Computed values

At the PW91 level, TeSe (No. 123) (remark: doubtful: it includes the strain energy of another functional's geometry) shows a ΔHf of 0.1 eV atom⁻¹.